Simulation summary

We ran r2SCAN ΔSCF on r2SCAN+rVV10 geometries on a Cl atom (bonded to Al; one of 3 alike) of intact adsorbed AlCl3 on amorphous SiO2 after drying, with 1.4 free OH/nm² and exposed, strained Si centers (adsorption density 0.69 nm⁻²) (remark: not checked against measurements; one small patch, and a learned potential made the glass; the surface is metastable, as it has a lower form; at best metastable, as a reacted form is lower) and found that its Cl 2p3/2 core-level shift (CLS) from the line of Cl bound to Al in gas-phase AlCl3 is -1.89 eV, its initial-state contribution to the Cl 2p3/2 core-level shift relative to Cl bonded to Al in gas-phase AlCl3 is -0.97 eV and its final-state component ΔE_final of the Cl 2p3/2 shift from Cl bonded to Al in AlCl3 gas is -0.92 eV.